Formula & Space group & Theory & Result \\
\hline
SrAgSi & I-4m2 & DFT-r2SCAN & field gradient Vzz (Ag) 14.1 ×10²¹ V/m²; field gradient's asymmetry (Ag) 0.21; field gradient Vzz (Si) 0.22 ×10²¹ V/m²; field gradient's asymmetry (Si) 0.21 \\
K$_{6}$ICl$_{5}$ & C2/m & r2SCAN+rVV10 shifted to the HSE06 gap & onset of direct absorption at 1 per μm 5.75 eV; calculated onset above band gap 0.08 eV; onset of direct absorption at 10 per μm 6.85 eV; direct absorption at 589 nm 0.00 per μm; efficiency of an ideal solar cell 0.5 μm thick by direct absorption 0.0 % \\
Nb$_{2}$NiBa$_{3}$O$_{9}$ & P-3m1 & r2SCAN+U & electron mass (in the ab plane) 1.2 m_e; electron mass (along c) 2.4 m_e \\
GaInMn$_{2}$O$_{6}$ & R3 & r2SCAN+U & calculated band gap 0.86 eV \\